Task: estimate the HSE06 result for SnTiZr₂O₈ [Pmma] (remark: doubtful: the cell and its end members may not have kept one structure).
Answer: energy of mixing from ZrTiO4 and ZrSnO4 in the Pmma structure -2.023 meV/atom